Computed values

We ran HSE on BMg$_3$N$_3$ (#123) (8 GPa) and found that its calculated smallest direct gap is 1.530 eV.